DFT results

When the MgCd3STe3(11-20) surface (space group P3m1) (d_slab = 4.5 Å) is calculated with DFT (LDA), the ionization potential is 5.9 eV.
We ran rVV10 on a sheet of Ga2Te5 (space group Cmc21) (1 layer) and found that its ionization potential is 5.1 eV.
When the (010) surface of RbLiCdS2 (space group C2/m) (8.4 Å film) is calculated with DFT (r2SCAN), the ionization potential is 4.8 eV.
When the RaSr2S3(11-20) surface (space group P-3m1) (d_slab = 8.7 Å) is calculated with DFT-PBEsol, the ionization potential is 4.1 eV.